Formula & Symmetry & Theory & Remark & Result \\
\hline
Mg3GaAl & Immm & r2SCAN & - & interband ε_2 at 3 eV 10; interband ε_2 at 5 eV 1.9 \\
C7H7N2NdO8 & P-1 & r2SCAN+rVV10 & - & electron occupation of the 2p subshell per nitrogen atom 3.5; centre of gravity of the occupied N 2p states with respect to the top of the valence band -4.00 eV; electron occupation of the 1s subshell per hydrogen atom 0.5; centre of gravity of the occupied H 1s states with respect to the top of the valence band -6.09 eV \\
AgSb3S5 & C2/m & r2SCAN & - & theoretical density 4.94 g cm⁻³ \\
LiMg2RuH7 & P6_3/mmc & r2SCAN & - & Mg quadrupolar coupling magnitude 2.39 MHz; highest nuclear quadrupole resonance frequency of magnesium 0.718 MHz; principal EFG component V_zz at the Ru site 0.07 ×10²¹ V/m²; Ru quadrupolar asymmetry parameter η_Q 0.00; Ru quadrupolar coupling magnitude 0.776 MHz; highest nuclear quadrupole resonance frequency of ruthenium 0.233 MHz \\
BaLaMg2In2 & P-3m1 & r2SCAN & - & reflectance dip wavelength 700 nm; reflectance at the dip 51 % \\
AgAu5Al2 & Immm & r2SCAN & metallic, and in good metals electrons carry most of the heat & K/G 5.18; longitudinal sound velocity 3.28 km s⁻¹; transverse speed of sound 1.29 km s⁻¹; average elastic wave velocity v_m 1.46 km s⁻¹; Θ_D 168 K; minimum lattice thermal conductivity 0.49 W m-1 K-1 \\
ScMgCu2 & Fm-3m & r2SCAN & metallic, and in good metals electrons carry most of the heat & electronic thermal conductivity from the Wiedemann–Franz law at room temperature 54 W m-1 K-1; K/G 2.05; longitudinal sound velocity 5.33 km s⁻¹; transverse speed of sound 2.89 km s⁻¹; average elastic wave velocity v_m 3.23 km s⁻¹; Θ_D 382 K; minimum lattice thermal conductivity 0.97 W m-1 K-1 \\
LiSc5S8 & F-43m & r2SCAN & - & CBM effective mass 0.69 mₑ \\
Au5Sn2Sb2 & C2/m & r2SCAN+rVV10 & - & shortest Au–Sn bond length 2.76 Å; shortest Au–Sb bond length 2.77 Å; Au–Au nearest-neighbor distance 2.86 Å \\
NaHgF4 & C2/m & HSE06 & - & max. abs. magnetic moment per Hg atom (within atomic spheres) 0.35 μB; max. abs. magnetic moment per F atom (within atomic spheres) 0.17 μB \\
Ta2Rh3Pt4 & C2/m & r2SCAN & - & elastic tensor component C44 150 GPa; elastic tensor component C55 115 GPa; elastic tensor component C66 155 GPa; elastic tensor component C15 33.0 GPa; elastic tensor component C25 -0.5 GPa; elastic tensor component C35 -40.8 GPa \\
C16H12N3O4Re & P-1 & r2SCAN+rVV10 & - & electron occupation of the 2p subshell per carbon atom 2.6; centre of gravity of the occupied C 2p states with respect to the top of the valence band -5.53 eV; electron occupation of the 2p subshell per oxygen atom 4.5; centre of gravity of the occupied O 2p states with respect to the top of the valence band -5.15 eV \\
Pd3Au3In2 & Pmmm & r2SCAN & - & enthalpy of formation -0.39 eV per atom \\
MnRhIr6 & P4/mmm & r2SCAN & - & resistivity × MFP, worst axis 13.4 ×10⁻¹⁶ Ω m² \\
Pt2HfGa & Fm-3m & r2SCAN & - & unscreened plasma frequency 6.22 eV; RMS Fermi velocity 7.20 ×10⁵ m/s; product of resistivity and mean free path 9.37 ×10⁻¹⁶ Ω m² \\
Mn2AsPO7 & Cm & r2SCAN+U & - & hole mass 5° off [101] 6.7 mₑ; valence-band hole effective mass at an angle of 21° to c 14 mₑ \\
Hf2CuAu & P4mm & r2SCAN & - & resistivity × MFP, worst axis 19.3 ×10⁻¹⁶ Ω m² \\
NaTl3V2Cl9 & C2/m & r2SCAN+U+rVV10 & - & absolute value of the spin moment μ_S at the V site (SOC included) 2.10 μB \\
mercuric bromide & Cmc2_1 & r2SCAN+rVV10 & - & energy separation between the two highest valence bands 0.00 eV \\
LiAgBa2Br6 & P2_1/c & r2SCAN+rVV10 shifted to the HSE06 gap & - & refractive index at 589 nm in a direction 19° from the a axis 1.92; n(589 nm) at 52° from c 1.94; refractive index along the b axis at 589 nm 1.95 \\
K2Cu2GeS4 & P2/c & r2SCAN & - & CBM effective mass 0.48 mₑ \\
RuRh5B4 & C2/m & r2SCAN & - & elastic tensor component C11 382 GPa; elastic tensor component C12 229 GPa; elastic tensor component C13 157 GPa; elastic tensor component C22 342 GPa; elastic tensor component C23 169 GPa; elastic tensor component C33 530 GPa \\
LaMnN2 & P1 & r2SCAN & - & enthalpy of formation -1.12 eV per atom \\
CaCu2AlSi & Imm2 & r2SCAN & - & reflectance dip wavelength 490 nm; reflectance at the dip 44 % \\
PaHTeBr & R3m & r2SCAN+rVV10 & - & D(E_F) 0.55 per eV per atom \\
RhSi3P2 & P1 & r2SCAN shifted to the HSE06 gap & - & theoretical absorption threshold measured from the band-gap energy 0.61 eV; direct optical absorption onset E_onset at 10 μm⁻¹ 1.78 eV; direct absorption coefficient at 589 nm 26 per μm; ideal solar conversion efficiency of a 0.5 micron thick PV cell without phonon-assisted absorption 16.1 % \\
LaZn4Ga3 & P4/mmm & r2SCAN & - & interband ε_2 at 3 eV 21; interband ε_2 at 5 eV 6.6 \\
FeTa2Se6 & C2/m & r2SCAN+rVV10 & - & absolute value of the spin moment μ_S at the Fe site (SOC included) 2.54 μB \\
Eu2PdAuIn4 & Amm2 & r2SCAN & - & net magnetization 0.87 T; spin polarisation P(E_F) 38 % \\
Sc2TaRu3 & Cmmm & r2SCAN & - & interband ε_2 at 0.5 eV 27; interband ε_2 at 0.75 eV 15; interband ε_2 at 1 eV 7.3; interband ε_2 at 1.25 eV 9.2; interband ε_2 at 1.5 eV 19; interband ε_2 at 2 eV 24 \\
Sr3CaIr2O9 & P2_1/c & r2SCAN & - & elastic tensor component C44 68.2 GPa; elastic tensor component C55 69.1 GPa; elastic tensor component C66 75.9 GPa; elastic tensor component C15 5.5 GPa; elastic tensor component C25 -21.8 GPa; elastic tensor component C35 15.4 GPa \\
Pr3Au3Bi4 & I-43d & r2SCAN+rVV10 & - & shortest Au–Bi bond length 2.89 Å; shortest Pr–Au bond length 3.14 Å \\